Simulation summary

Calculations on $\mathrm{V_{Te}}^{0}$ (next to 4 Ga and 2 In) in In$_{2}$GaTe$_{2}$Se [I4mm] (30-atom cell) with DFT-r2SCAN yield an average outward relaxation of the first-neighbor shell around the defect of -0.526 Å and a greatest distance moved by any host atom of 2.932 Å. Calculations on Co$_{2}$Pd$_{2}$Ni$_{5}$(1 0 0) [C2/m] (20.5 Å film) with DFT-HSE06 (remark: doubtful: it includes the strain energy of another functional's geometry) yield a surface energy per unit area of 1.52 J m⁻². Calculations on $\mathrm{As_{In}}^{0}$ (site 3 of 7) in In$_{7}$PAs$_{4}$Sb$_{2}$ [R3m] (42-atom cell, from the pure elements) with r²SCAN+rVV10 (remark: doubtful: it includes the strain energy of another functional's geometry) yield an E$_{form}$ of 1.41 eV. Calculations on $\mathrm{V_{Ti}}^{0}$ (site 3 of 3) in Ti$_{5}$Ta$_{3}$C$_{4}$ [R3m] (24-atom cell) with DFT-r2SCAN (remark: doubtful: the average over energy may be far from the value at the Fermi level itself, and can even change the other way) yield a density of states N(E) averaged over approximately E$_{F}$ ± 0.4 eV of 0.562 states/eV per atom. Calculations on Ta$_{3}$WMo(0 1 0) [C2/m] (6.8 Å film) with DFT-HSE06 yield an E$_{vac}$ − E$_{F}$ of 4.87 eV. Calculations on Ti$_{5}$PtZn$_{2}$(1 0 0) [I4/mmm] (7.6 Å film) with DFT-PBEsol yield a mean nearest-neighbor separation of 2.637 Å, a slab thickness between the outermost nuclei of 5.881 Å and a smallest interatomic separation of 2.505 Å. With DFT-PBEsol, we obtain for $\mathrm{W_{Mo}}$ (8-fold site) in Mo$_{5}$Ge$_{3}$C [P6$_{3}$/mcm] (1 in 20) a density of states N(E) averaged over approximately E$_{F}$ ± 0.4 eV of 0.720 states/eV per atom. With HSEsol, we obtain for a sheet of ZrP$_{2}$O$_{6}$F$_{2}$ [P-3m1] (2 layers) a computed band gap of 6.05 eV.